Calculated properties

r2SCAN+rVV10 run on Ac3BiO in Pm-3m, (110) surface (remark: perhaps lowered by a distortion) finished: surface energy = 0.63 J/m2
r2SCAN+U+rVV10 run on CuGeO3 (copper metagermanate) in C2/m, #12, (100) face, same facet, different termination finished: surface energy = 0.36 J/m2
r²SCAN run on BaMgSbF in P4/nmm, #129, (001) face finished: surface energy = 0.71 J/m2
r²SCAN run on Mg2CdZn2Se5 in Imm2, (100) surface finished: surface energy = 0.45 J/m2
r2SCAN+rVV10 run on Sc-Ta-W-Re compound Sc2Ta2W3Re2 in P-3m1, #164, (10-12) face finished: surface energy = 3.21 J/m2
r²SCAN run on ZnAl4SiAs6 in I-42d, #122, (107) face finished: surface energy = 0.92 J/m2
r²SCAN run on TiTaN2 (titanium tantalum nitride) in P-6m2, #187, (10-12) face finished: surface energy = 2.75 J/m2
GGA-PBEsol run on TiVAl2 in I4/mmm, (100) surface finished: surface energy = 1.93 J/m2
r2SCAN+rVV10 run on ZrTe3 (zirconium tritelluride) in P-3m1, #164, (0001) face finished: surface energy = 0.16 J/m2
r²SCAN run on Mo6C5 in P63/mmc, (0001) surface finished: surface energy = 2.52 J/m2
r²SCAN run on In8Ge7O24(CO4) in Cm, #8, (10-2) face (remark: may be polar) finished: surface energy = 0.99 J/m2
r²SCAN run on Na2W2O7 (disodium ditungstate) in Cmce, #64, (001) face finished: surface energy = 0.46 J/m2